Simulation summary

1. CdI2-type nickel dioxide, uniaxial strain ε = +1.5% along [1-100]: PBEsol+DMFT long-time d-shell moment in the paramagnet (maximum over sites) 0.053 μ_B, maximum equal-time d-shell moment 1.200 μ_B
2. trigonal BaMg2AsBi (P3m1): PBEsol (remark: doubtful) one-third of the trace of the high-frequency dielectric tensor 11.83, isotropic average of the lattice thermal conductivity tensor at 300 K 3.177 W m⁻¹ K⁻¹, lattice thermal conductivity perpendicular to the c axis at 300 K 3.280 W m⁻¹ K⁻¹, c-axis κ_lat at 300 K 2.971 W m⁻¹ K⁻¹, mean phonon thermal conductivity κ_ph at 300 K, excluding phonon-isotope scattering 3.195 W m⁻¹ K⁻¹, n_∞ (orientational average) 3.440
3. BeMg2O3 (Imm2): MACE-MPA-0 (machine-learned potential) V/N 10.4 A^3/atom
4. CsKPdI4 (Pmmm): r²SCAN+rVV10 (remark: doubtful: it includes the strain energy of another functional's geometry) formation energy from the elements -1.30 eV atom⁻¹
5. orthorhombic Gd2MnCo2 intermetallic (Immm): r²SCAN (remark: not the ground state) lowest q = 0 optical phonon frequency ν_opt (minus sign if imaginary) 96.29 cm⁻¹
6. rhombohedral lutetium scandium aluminum oxide LuSc2AlO6 (R3): r²SCAN+D3(BJ)-ATM directionally averaged hole effective mass (harmonic mean) 2.020 m_0, maximum zone-centre vibrational frequency of the computational cell 666.9 cm⁻¹, enthalpy of mixing ΔH_mix from the R3 end members LuSc3O6 and LuAl3O6 40.31 meV atom⁻¹
7. trigonal Tl2Lu2SSe3 (P3m1): PET-OMAD-S (machine-learned potential) C44 21.88 GPa, ν (Hill average) 0.304, longitudinal sound speed in the polycrystalline material 2.920 km/s, speed of sound (shear waves, polycrystal) 1.549 km/s, elastic Debye temperature θ_D 174.1 K
8. monoclinic K3Cs5S2Se2 (Cm), uniaxial strain ε = -1.2% along [100]: r²SCAN energy relative to the unstrained structure 0.239 meV atom⁻¹, applied uniaxial stress (σ > 0 for tension) -0.147 GPa